Calculated properties

| Formula | Symmetry | Case | Theory | Remark | Result |
|---|---|---|---|---|---|
| rhombohedral CoInF6 | R-3, #148 | - | WC | - | total magnetic moment per atom 0.50 Bohr magnetons per atom |
| hexagonal AuCr4GeC2 | P-6m2, #187 | - | r²SCAN | without LO-TO splitting | ω_max(Γ) 680 cm-1 |
| NaMnVF6 | P312 | - | HSE06 | - | calculated E_g 3.50 eV |
| monoclinic C4H6N6O3 | C2/c, #15 | - | rVV10 | - | formation energy per atom -0.12 eV per atom |
| monoclinic HgSnPbSe3 | P2_1/m, #11 | - | SevenNet-0 (machine-learned potential) | without LO-TO splitting | ω_max(Γ) 159 cm-1 |
| cubic In2Ge | Fm-3m, #225 | - | WC | doubtful | near-Fermi-level density of states (DOS, window half-width ≈ 0.2 eV) 0.233 states/eV per atom |
| LiVIrAl | F-43m | - | PET-OMat-S+D3(BJ) (machine-learned potential) | - | atomic volume 12.9 Å^3/atom |
| hexagonal BaHSeI | P6_3mc, #186 | constrained to the BaHSI lattice | LAK | doubtful | harmonic average of the effective mass of holes over crystal directions 2.056 m_e |